Calculations on gaseous SiCl4(NHMe2) (name: tetrachloro(dimethylamine)silicon) with CCSD(T)//ωB97X-D3(BJ) (remark: not checked against measurements) yield a vertical IE of 10.39 eV, a first adiabatic ionization energy (cation fragmented but still loosely held together) of 8.13 eV, an adiabatic electron affinity of 0.65 eV and an anion VDE of 2.16 eV.